Simulation summary

Calculations on a neutral Au vacancy (next to 3 Au and 11 Nb) in Nb13Au3 (space group Amm2) (32-atom cell) with r2SCAN+SOC yield a density of electronic states g(E) within roughly 0.4 eV on either side of the Fermi level of 0.875 states/eV per atom.

Calculations on tetragonal zirconium cobalt germanide ZrCoGe (space group P4/nmm) with GGA-PBEsol yield a density of electronic states g(E) within roughly 0.4 eV on either side of the Fermi level of 0.747 states/eV per atom.

Calculations on PtPd5Cu6 (space group C2/m) with r²SCAN yield a density of electronic states g(E) within roughly 0.4 eV on either side of the Fermi level of 1.097 states/eV per atom.

With r2SCAN+SOC, we obtain for a Nb-on-Zr substitution (8-fold site) in D88 Zr$_{5}$Si$_{3}$ (1 of 20 replaced) a density of electronic states g(E) within roughly 0.4 eV on either side of the Fermi level of 0.484 states/eV per atom.

Calculations on tetragonal MgLa$_{6}$Sn intermetallic (space group P4/mmm) with PBEsol+SOC yield a density of electronic states g(E) within roughly 0.4 eV on either side of the Fermi level of 1.273 states/eV per atom.

With r²SCAN, we obtain for a neutral native Sb interstitial in tetragonal strontium yttrium rhodium antimonide Sr$_{2}$YRh$_{4}$Sb$_{3}$ (space group P$\bar{4}$m2) (30 atoms per supercell) a density of electronic states g(E) within roughly 0.4 eV on either side of the Fermi level of 0.569 states/eV per atom.

Calculations on a neutral Bi vacancy in PtAuBi2 (space group R-3m) (28-atom cell) with MS1 yield a density of electronic states g(E) within roughly 0.4 eV on either side of the Fermi level of 0.486 states/eV per atom.

With r²SCAN, we obtain for N substituting for C in Ti4ZnGeC2 (space group P-6m2) (1 in 8) a density of electronic states g(E) within roughly 0.4 eV on either side of the Fermi level of 0.451 states/eV per atom.